| Crystal | Symmetry | System | Functional | Energy relative to the unstrained cell [meV/atom] | Shear stress [GPa] |
|---|---|---|---|---|---|
| B3N2P | Imm2, #44 | [001]–[100] shear strain: +4.5% | DFT-PBE | 13.10 | 11.94 |